Calculated properties

1. surface Al vacancy on Al/Zr-terminated ZrAl(001) (CrB structure), ideal truncation of the bulk crystal: DFT (r2SCAN) (remark: not checked against measurements; may include the magnetism of the slab's underside; this ideal face wouldn't be stable in equilibrium) effective formation energy with chemical potentials set by the stoichiometric bulk crystal at 300 °C 0.63 eV
2. the reaction SiH2OH* → SiH2* + OH* on Ru(10-11): harmonic transition-state theory on rev-vdW-DF2 (remark: this method missed its lab check on barriers; the barrier may be far too high, as the path may not begin at the reactant's lowest pose; no saddle, as the path falls straight to the products) log₁₀ of the forward rate constant k$_{f}$ (s⁻¹) at 200 °C 1.8, log₁₀ of the forward rate constant k$_{f}$ (s⁻¹) at 300 °C 3.5, log₁₀ of the forward rate constant k$_{f}$ (s⁻¹) at 400 °C 4.8, log10 of the reverse rate constant in s⁻¹ at 300 °C, per site at unit coverages 7.8
3. ordered Hf$_{0.5}$Zr$_{0.5}$O$_{2}$ (Pc), missing Zr atom ($\mathrm{v_{Zr}}$), net magnetization 1 μB (q = -3), 0 μB (q = -4), metastable geometry for q = -4: DFT (r2SCAN) (remark: one charge is never the lowest (negative U); this method missed its lab check) (4−/3−) charge transition level above the VBM 1.08 eV, (4−/3−) charge transition level below the CBM 3.38 eV
4. polar orthorhombic (space group No. 29) ZrO$_{2}$ with Sn on 6.25% of cation sites and uncompensated V_O on 1.56% of the O sublattice, cell and ions relaxed to zero stress, single Zr$_{30}$Sn$_{2}$O$_{63}$ SQS cell: DFT (PBEsol) (remark: not checked against measurements) lattice parameter a 5.270 Å, lattice constant b 5.043 Å, lattice parameter c 5.083 Å
5. Ti_Co in CoSi(100) (Co/Si-terminated, site depth 0.9 Å): r2SCAN+rVV10 on rescaled rev-vdW-DF2 geometries (remark: the same calculation in rev-vdW-DF2 missed its lab check on pure metals; the slab may have a lower magnetic state; the clean slab may be magnetic) formation energy of substitutional Ti on the Co site, referenced to solid Ti and ferromagnetic solid Co -0.10 eV
6. SiMe3Cl adsorbed on bare hexagonal La2O3(0001), adsorbed as the whole molecule, 0.83 per square nanometre: r2SCAN+rVV10 (remark: at best metastable, as a reacted form is lower in r2SCAN+rVV10) length of the shortest adsorbate-to-surface Cl-La bond 3.22 Å, largest change in Si–Cl bond distance upon adsorption 0.026 Å, largest change in Si–C bond distance upon adsorption 0.010 Å
7. low-density a-InGaZnO$_{4}$ (ρ = 5.53 g/cm³), Zn atom (neighbours O at 1.94, 1.94 and 2.09 Å; H at 1.62 Å; nearest metal Zn at 2.85 Å; 1.62 Å from the defect) at interstitial H (charge -1; as H on metal; nearest metals Zn at 1.6 Å, Zn at 1.7 Å, In at 3.2 Å, In at 3.4 Å and Zn at 3.4 Å): HSE06 ΔSCF on r2SCAN geometries (remark: not checked against measurements; a learned potential made the glass; usually not the lowest form at this charge; without the cell's charged background, about 0.2 eV higher per unit of positive charge) Zn 2p XPS binding energy shift vs. the mean over Zn atoms in the defect-free film 0.16 eV
8. neutral Mn atom interacting with a neutral Zr atom in vacuum, lowest electronic state found, relative to the separated-atom limit: scalar-relativistic Hartree-Fock (remark: not checked against measurements) V(r = 1.2 Å) 42.53 eV, V(r = 1.3 Å) 28.60 eV, V(r = 1.4 Å) 19.89 eV, V(r = 1.5 Å) 14.04 eV, V(r = 1.6 Å) 10.23 eV, V(r = 1.8 Å) 5.761 eV
9. clean p(2×2) Ge(100) with tilted (buckled) surface dimers and adsorbed HF, adsorbed as the whole molecule, 0.78 per square nanometre: RPA+rSE@PBEsol//r2SCAN+rVV10 (remark: not checked against measurements; probably bound too strongly, as single excitations are large) E$_{ad}$ (negative values indicate attraction to the surface) -0.28 eV
10. one added water molecule (whole or as two hydroxyls) in amorphous In-Ga-Zn oxide (In:Ga:Zn = 1:4:1), at a site beside a void where it rests at charge 0 as two hydroxyls, with O bonded to Ga at 1.90 Å, Zn at 2.08 Å, In at 2.38 Å, and O bonded to Zn at 1.96 Å, Zn at 2.11 Å, In at 2.28 Å, Fermi level at the conduction band minimum, against water vapour: hybrid DFT (HSE06) (remark: a learned potential made the glass; not checked against measurements, and a related check on crystals missed; without dispersion; one site in one model; includes a lasting rearrangement of the glass) formation energy in charge state 0 -0.53 eV
11. an antiparallel bilayer of SnS2 midway between AbC AcB and AbC BaC stacking, sites lettered from the bottom, anions in capitals: rev-vdW-DF2 (remark: not checked against measurements; sensitive to the choice of valence shells) relative energy ΔE (reference: AbC AcB stacking) 19.23 meV per unit cell, vdW gap d$_{vdW}$ (atomic plane to atomic plane) 3.082 Å
12. bare bixbyite In2O3(111), reaction In* + 3 HCl(g) + 2 pyridine(g) → In vacancy holding 3 H + InCl3(py)2(g) (py = pyridine) at a top In atom (originally bonded to 5 O), 1.78 nm² cell: rev-vdW-DF2//r2SCAN+rVV10 (remark: not checked against measurements) net reaction energy per atom removed -3.39 eV